Sc4In2O (space group I4/mmm, No. 139) by DFT (r2SCAN) -> DOS within ~0.2 eV of EF 0.470 states/eV per atom
LaRu2GeP (space group I4mm, No. 107), neutral vacancy on the Ru sublattice (V_{Ru}), 25 atoms per supercell by DFT (r2SCAN) -> average outward displacement of the defect's nearest neighbors -0.135 Å, max. displacement of host atoms 0.236 Å